Compound, System, Method, Remark, Adsorbate binding energy Eb (more negative = stronger binding) [eV]
RuO4 adsorbed on amorphous Al2O3 with 7.2 OH per nm², "coverage 0.90 per nm², intact", RPA@PBEsol//r2SCAN+rVV10, "not checked against measurements; one small patch, and a learned potential made the glass; the surface is metastable, as it has a lower form", -0.54